Computed values

r2SCAN meta-GGA predicts that Zn4SeS3 [R3m] (at 300 K) has a frequency below which heat is carried (50%) of 43 cm-1 and a frequency below which heat is carried (90%) of 96 cm-1.
r2SCAN meta-GGA gives orthorhombic Al2BaO4 [#40] (absolute temperature 300 K) a frequency below which heat is carried (50%) of 219 cm-1 and a frequency below which heat is carried (90%) of 555 cm-1.
r2SCAN meta-GGA gives tetragonal VSbO4 [#109] (absolute temperature 600 K) a frequency below which heat is carried (50%) of 89 cm-1 and a frequency below which heat is carried (90%) of 231 cm-1.
r²SCAN+rVV10 gives tetragonal GaInZnTe4 [#82] (absolute temperature 600 K) a frequency below which heat is carried (50%) of 28 cm-1 and a frequency below which heat is carried (90%) of 58 cm-1.